Computed values

| Crystal | Space group | System | Functional | Remark | Result | experiment |
|---|---|---|---|---|---|---|
| hexagonal LiBaP | No. 187 | Sr substituting for Ba (SrBa), 1/8 substitution | DFT-HSE06 | doubtful: it includes the strain energy of another functional's geometry | substitution energy 0.10 eV | - |
| CsTlO2 | R-3m | neutral Cs vacancy, 28-atom cell, from the pure elements | PET-OMat-S+D3(BJ) (machine-learned potential) | - | energy of formation 2.59 eV | - |
| La2Ir5B4 | Fmmm | neutral B vacancy, 33-atom cell | DFT-PBEsol | - | electronic density of states near the Fermi level (within about 0.4 eV) 0.226 states/eV per atom | - |
| USb | Fm-3m | (001) surface, 18.3 Å film | PET-OMat-S (machine-learned potential) | - | E$_{surf}$ 0.62 J m⁻² | - |
| NbSe2 | Cmcm | - | rVV10 | - | a-axis length 3.507 Å; lattice constant b 6.066 Å; unit-cell parameter c 13.00 Å; calculated density 6.022 g/cm^3; average nearest-neighbor distance 2.638 Å; average distance from Nb to its 6 nearest neighbors 2.640 Å | NbSe2 (hexagonal, P63/mmc): density 6.3 g/cm³ (298 K) |
| tetragonal Mg$_3$La$_4$Ag | No. 123 | Hg substituting for Ag (HgAg), 1/4 substitution | r2SCAN+SOC | doubtful: it includes the strain energy of another functional's geometry | substitution energy -0.78 eV | - |
| Ti3TaSn2 | P-3m1 | (10-10) surface, 16.1 Å film | vdW-DF-C09 | - | electronic density of states near the Fermi level (within about 0.2 eV) 0.907 states/eV per atom | - |
| Ba2LaRuO6 | #148 | tungsten incorporated on the barium sublattice, 1/8 substitution | DFT-HSE06 | not the ground state | computed largest spacing between adjacent energy levels near the Fermi level 1.717 eV; computed E$_{LUMO}$ − E$_{HOMO}$ 1.717 eV; total magnetic moment per cell 8 μB; highest spin moment of any atom 1.559 μB | - |